According to ωB97M-V//ωB97X-D3(BJ), the gas-phase dissociation Co(CO)2(NO)(NCMe)⁻ (in loosely held pieces) → Co(CO)(NO)(NCMe)⁻ (rearranged) + CO (NCMe: acetonitrile) (remark: not checked against measurements; the double hybrid and the other functionals disagree; the ion may have a lower form; spin-contaminated) has an E_diss at 0 K of 1.20 eV.
At the ωB97M-V//ωB97X-D3(BJ) level, the gas-phase dissociation LaCl3(PMe3)⁻ → LaCl2(PMe3)⁻ + Cl (remark: not checked against measurements; a ground state's spin is unsure) shows an E_diss at 0 K of 5.75 eV.
At the ωB97M-V//ωB97X-D3(BJ) level, the gas-phase dissociation Ti(OMe)4(AsH3)⁺ (in loosely held pieces) → Ti(OMe)4 + AsH3⁺ (remark: not checked against measurements) shows an E_diss at 0 K of 2.66 eV.
According to ωB97M-V//ωB97X-D3(BJ), the gas-phase dissociation Zn(dmae)⁺ → Zn + dmae⁺ (rearranged) (dmae: 2-dimethylaminoethoxo) (remark: not checked against measurements; the ion is at best metastable) has an E_diss at 0 K of -0.26 eV.
According to ωB97M-V//ωB97X-D3(BJ), removal of a neutral OAc fragment from Co(OAc)₃⁺ in vacuum to leave Co(OAc)₂⁺ (remark: not checked against measurements; far from the other functionals) has an E_diss at 0 K of 1.74 eV.
According to ωB97M-V//ωB97X-D3(BJ), the gas-phase dissociation AlCl2(hmds)⁺ → AlCl(hmds)⁺ (rearranged) + Cl (hmds: bis(trimethylsilyl)amido) (remark: not checked against measurements) has an E_diss at 0 K of 2.55 eV.
According to ωB97M-V//ωB97X-D3(BJ), the gas-phase dissociation Zr(NMe2)(OH)3⁺ → Zr(OH)3 + NMe2⁺ (rearranged) (remark: not checked against measurements) has an E_diss at 0 K of 2.07 eV.
According to ωB97M-V//ωB97X-D3(BJ), the gas-phase dissociation Sc(NMe2)2(OH)⁺ → Sc(NMe2)(OH) + NMe2⁺ (rearranged) (remark: not checked against measurements) has an E_diss at 0 K of 2.33 eV.